DFT results

At the PET-OMat-S (machine-learned potential) level, Cd4 Se3 Sn2 Te3 (Cm) shows a lowest optical phonon at the zone centre (negative if imaginary) of 14.28 cm⁻¹.

At the SevenNet-0 (machine-learned potential) level, Ag4 Ca1 Mg2 (I4/mmm) shows an energy of formation of -0.26 eV/atom.

According to HSE, Ag1 Mn1 Te2 Tl1 (F222) has a largest spin moment on one atom of 4.435 μB.

At the HSE level, Pb3 Te7 Zn4 (Cm) shows a theoretical band gap of 1.36 eV.

At the HSE level, As1 La1 O3 (R3m) shows a density of 4.254 g/cm³, a mean distance to the nearest neighbour of 1.893 Å, a lattice constant a of 6.401 Å, a lattice constant c of 8.641 Å and a mean distance from the La site to its 6 nearest neighbours of 2.448 Å.

According to GGA-PBEsol, Se5 Sn1 Te3 W3 (P3m1) (remark: doubtful: it includes the strain energy of another functional's geometry) has an energy of formation of -0.04 eV/atom.

At the r²SCAN level, Cd1 Li2 S1 Te1 (P3m1) (biaxially strained by +1.5% in the (0001) plane) shows a hole mass (harmonic mean over directions) of 0.402 m_e, an energy relative to the unstrained cell of 2.254 meV/atom and a mean in-plane stress, positive in tension of 1.062 GPa.

At the GGA-PBEsol level, Be1 Mg1 P4 Si2 (I-4) shows an elastic Debye temperature of 549.9 K.

According to LDA, Bi1 Ca2 O6 Os1 (R-3) has a net moment of 0.28 μB/atom.

According to PBEsol+SOC, Au1 C2 Ge1 Mo4 (P-6m2) has a theoretical band gap of 0.00 eV.

According to r²SCAN, B1 Mn2 (I4/mcm) (at a pressure of 2 GPa) has a density of states within about 0.2 eV of the Fermi level of 0.780 states/eV per atom.

According to HSE, As4Te3 (R-3m) has a density of states within about 0.2 eV of the Fermi level of 0.058 states/eV per atom.

According to HSE06+D3, Hf1 S3 (P2_1/m) has a theoretical band gap of 1.93 eV. In the lab, Hf1 S3 (P21/m) shows an optical gap of 2.8 eV (ZrSe3 type, optical absorption).

At the HSE06@PBE level, C1 Li2 N2 (I4/mmm) (biaxially strained by +1% in the (001) plane) shows a theoretical band gap of 4.80 eV.

According to r²SCAN, Sr2TiPbO6 (R3) (on the lattice of Sr2ZrPbO6) has a mean electron mass of 0.48 m_e.

According to GGA-PBEsol, Hf1 N1 Zr2 (Immm) has a volume of 17.6 Å³/atom.

At the LDA level, MoCu3Se4 (P-43m) (remark: doubtful: it includes the strain energy of another functional's geometry) shows an energy of formation of -0.21 eV/atom.

At the PET-MAD-S 1.6 (machine-learned potential) level, K4Au4SnGe (C2) shows a bulk modulus of 28 GPa.

According to HSE06+BSE, As2 Ba1 Zn2 (P-3m1) has a median energy of the optical transitions of 3.045 eV.

At the SCAN level, Al1 B4 Sb5 (Imm2) (remark: doubtful: it includes the strain energy of another functional's geometry) shows an energy of formation of 0.36 eV/atom.

At the HSE level, Al1 As2 Ga1 In2 P2 (Cmm2) shows a volume of 24.1 Å³/atom.

At the r²SCAN level, Al8 Se1 Te3 (Amm2) (remark: doubtful: it relaxed to a cell whose proportions differ from the given one's by over 8%) shows an energy of formation of 0.01 eV/atom.

At the MACE-MPA-0 (machine-learned potential) level, Mg2Zn5O7 (Imm2) (Imm2 order with 29% unlike pairs) (remark: without LO-TO splitting) shows a top optical phonon of 555 cm-1.

According to GGA-PBEsol, Bi2 K2 Li1 Rb3 (R-3m) has a lowest optical phonon at the zone centre (negative if imaginary) of 28.30 cm⁻¹.